CrPSe4, isolated sheet, biaxially strained in plane by -1.2%
functional: PBEsol
magnetic moment: 0.50 μB/atom